{"compound": "reaction of WOCl3F with HCl to form WOCl4 and HF in the gas phase", "method": "r2SCAN-D4//ωB97X-D3(BJ)", "remark": "the same calculation in ωB97M-V missed its lab check on activation energies", "298 K activation enthalpy for the singlet channel measured from the separated-reactant asymptote [kJ/mol]": 35.9}
{"compound": "the gas-phase abstraction SiCl(CH3)3 + NH2 → SiCl(CH2)(CH3)2 + NH3", "method": "r2SCAN-D4//ωB97X-D3(BJ)", "remark": "the same calculation in ωB97M-V missed its lab check on activation energies", "activation enthalpy at 298 K relative to the separated reactants on the doublet surface [kJ/mol]": 11.4}
{"compound": "the gas-phase ligand exchange GeH4 + AlI3 → GeH3I + AlHI2", "method": "CCSD(T)//ωB97X-D3(BJ)", "remark": "not checked against measurements; its basis overbinds saddles with such heavy atoms, so the barrier is probably too low", "298 K activation enthalpy for the singlet channel measured from the separated-reactant asymptote [kJ/mol]": 89.6}
{"compound": "gas-phase reaction HfCp2Cl2 + cyclo[NHSiH2NHSiH2] → Hf(NHSiH2NHSiH2(cyclo[CHCHCHCHCH]))CpCl2", "system": "second reactant: a molecular model of a silazane ring of two Si; surface modeled: silicon nitride", "method": "PW6B95-D3(BJ)//ωB97X-D3(BJ)", "remark": "not checked against measurements; another of the model's groups binds in the highest saddle, which may lie too low; a structure keeps a stray imaginary mode; part of the path wasn't followed, so the barrier may be higher", "298 K activation enthalpy for the singlet channel measured from the separated-reactant asymptote [kJ/mol]": 64.0}
{"compound": "the gas-phase ligand exchange InF3 + SiH2Cl2 → InHF2 + SiHCl2F", "method": "ωB97M-V//ωB97X-D3(BJ)", "remark": "not checked against measurements", "298 K activation enthalpy for the singlet channel measured from the separated-reactant asymptote [kJ/mol]": -12.1}
{"compound": "the gas-phase protolysis SiH(N(CH3)2)(OCH3)2 + CH3OH → Si(N(CH3)2)(OCH3)3 + H2", "method": "r2SCAN-D4//ωB97X-D3(BJ)", "remark": "the same calculation in ωB97M-V missed its lab check on activation energies", "298 K activation enthalpy for the singlet channel measured from the separated-reactant asymptote [kJ/mol]": 90.3}
{"compound": "exchange reaction GaH2(CH3)(g) + SiH4(g) → GaH3(g) + SiH3CH3(g)", "method": "PW6B95-D3(BJ)//ωB97X-D3(BJ)", "remark": "not checked against measurements", "298 K activation enthalpy for the singlet channel measured from the separated-reactant asymptote [kJ/mol]": 104.8}
{"compound": "the gas-phase abstraction Pt(CH3)3Cp + NH2 → Pt(CH2)(CH3)2Cp + NH3", "method": "ωB97M-V//ωB97X-D3(BJ)", "remark": "this method missed its lab check on activation energies", "activation enthalpy at 298 K relative to the separated reactants on the doublet surface [kJ/mol]": 22.7}
{"compound": "NbBr5 + CH3CH(CH3)OH → Nb(CH3CH(CH3)O)Br4 + HBr (protonolysis, gas phase)", "method": "ωB97M-V//ωB97X-D3(BJ)", "remark": "this method missed its lab check on activation energies", "298 K activation enthalpy for the singlet channel measured from the separated-reactant asymptote [kJ/mol]": -12.0}
{"compound": "the gas-phase oxidative addition Ru(C6H6) + HF → RuH(C6H6)F", "method": "PW6B95-D3(BJ)//ωB97X-D3(BJ) (ωB97X-V for some structures)", "remark": "the same calculation in ωB97M-V missed its lab check on activation energies", "TS enthalpy relative to isolated reactants (triplet surface, T = 298 K) [kJ/mol]": 33.8}
{"compound": "gas-phase oxidative addition Cu(hfac) + H2O → CuH(hfac)(OH)", "system": "hfac: hexafluoroacetylacetonate", "method": "PBE0-D3(BJ)//ωB97X-D3(BJ)", "remark": "the same calculation in ωB97M-V missed its lab check on activation energies; the saddle lies below the product", "298 K activation enthalpy for the singlet channel measured from the separated-reactant asymptote [kJ/mol]": 106.8}
{"compound": "gas-phase addition of N2H4 to Mo((CH3)3CN)2(N(CH3)2)2 giving Mo((CH3)3CNH)((CH3)3CN)(N(CH3)2)2(NH2NH)", "method": "PBE0-D3(BJ)//ωB97X-D3(BJ)", "remark": "not checked against measurements", "298 K activation enthalpy for the singlet channel measured from the separated-reactant asymptote [kJ/mol]": 88.9}
{"compound": "gas-phase reaction Mo(N(CH3)2)4 + C6H5OH → Mo(OC6H5)(N(CH3)2)3 + HN(CH3)2", "system": "second reactant: a molecular model of a phenolic hydroxyl; surface modeled: an oxidised carbon mask, or a resist", "method": "ωB97M-V//ωB97X-D3(BJ)", "remark": "not checked against measurements", "298 K activation enthalpy for the singlet channel measured from the separated-reactant asymptote [kJ/mol]": -16.4}
{"compound": "the gas-phase oxygen transfer Pt(CH2CHCH2)2 + N2O → PtO(CH2CHCH2)2 + N2", "method": "CCSD(T)//ωB97X-D3(BJ)", "remark": "the same calculation in ωB97M-V missed its lab check on activation energies; a far lower saddle may exist; its basis overbinds saddles with such heavy atoms, so the barrier is probably too low", "298 K activation enthalpy for the singlet channel measured from the separated-reactant asymptote [kJ/mol]": 183.3}
{"compound": "gas-phase protolysis MoO2(acac)2 + CH3CH(CH3)OH → MoO2(CH3CH(CH3)O)(acac) + Hacac", "system": "Hacac: acetylacetone (enol), acac: acetylacetonate", "method": "r2SCAN-D4//ωB97X-D3(BJ)", "remark": "the same calculation in ωB97M-V missed its lab check on activation energies; the saddle lies below the separated products", "298 K activation enthalpy for the singlet channel measured from the separated-reactant asymptote [kJ/mol]": -27.6}
{"compound": "reaction of TiCl3F with HF to form TiCl2F2 and HCl in the gas phase", "method": "r2SCAN-D4//ωB97X-D3(BJ)", "remark": "the same calculation in ωB97M-V missed its lab check on activation energies", "298 K activation enthalpy for the singlet channel measured from the separated-reactant asymptote [kJ/mol]": 10.4}
{"compound": "protolysis MoOCl3 + (CH3)3CNH2 → MoO((CH3)3CNH)Cl2 + HCl (gas phase)", "method": "PBE0-D3(BJ)//ωB97X-D3(BJ)", "remark": "the same calculation in ωB97M-V missed its lab check on activation energies", "activation enthalpy at 298 K relative to the separated reactants on the doublet surface [kJ/mol]": 10.7}
{"compound": "gas-phase protolysis TaH2Cp2F + HF → TaHCp2F2 + H2", "method": "PW6B95-D3(BJ)//ωB97X-D3(BJ)", "remark": "the same calculation in ωB97M-V missed its lab check on activation energies", "298 K activation enthalpy for the singlet channel measured from the separated-reactant asymptote [kJ/mol]": 37.7}
{"compound": "bimolecular gas-phase abstraction step SiCl3 + SnCl4 → SiCl4 + SnCl3", "method": "CCSD(T)//ωB97X-D3(BJ)", "remark": "the same calculation in ωB97M-V missed its lab check on activation energies; its basis overbinds saddles with such heavy atoms, so the barrier is probably too low", "activation enthalpy at 298 K relative to the separated reactants on the doublet surface [kJ/mol]": 16.9}
{"compound": "gas-phase reaction Al(CH3CH(CH3)O)(CH3)(NH2) + NH3 → Al(CH3CH(CH3)O)(NH2)2 + CH4", "method": "PBE0-D3(BJ)//ωB97X-D3(BJ)", "remark": "the same calculation in ωB97M-V missed its lab check on activation energies", "298 K activation enthalpy for the singlet channel measured from the separated-reactant asymptote [kJ/mol]": 25.5}
{"compound": "the gas-phase protolysis TiCl4 + PH3 → Ti(PH2)Cl3 + HCl", "method": "r2SCAN-D4//ωB97X-D3(BJ)", "remark": "the same calculation in ωB97M-V missed its lab check on activation energies", "298 K activation enthalpy for the singlet channel measured from the separated-reactant asymptote [kJ/mol]": 137.0}
{"compound": "gas-phase abstraction by H from Cu(N,N'-dimethylacetamidinate), giving Cu(CH3NC(CH2)NCH3) + H2", "system": "Me-amd: N,N'-dimethylacetamidinate", "method": "CCSD(T)//ωB97X-D3(BJ)", "remark": "the same calculation in ωB97M-V missed its lab check on activation energies; its basis overbinds saddles with such heavy atoms, so the barrier is probably too low", "activation enthalpy at 298 K relative to the separated reactants on the doublet surface [kJ/mol]": 31.3}
{"compound": "the gas-phase protolysis Sn(CH3)3(NH2) + NH3 → Sn(CH3)2(NH2)2 + CH4", "method": "PBE0-D3(BJ)//ωB97X-D3(BJ)", "remark": "the same calculation in ωB97M-V missed its lab check on activation energies", "298 K activation enthalpy for the singlet channel measured from the separated-reactant asymptote [kJ/mol]": 149.5}
{"compound": "gas-phase formation of MoO2(SiCl3)I and HI from MoO2I2 and SiHCl3 by silylation", "method": "PW6B95-D3(BJ)//ωB97X-D3(BJ)", "remark": "not checked against measurements", "298 K activation enthalpy for the singlet channel measured from the separated-reactant asymptote [kJ/mol]": 158.6}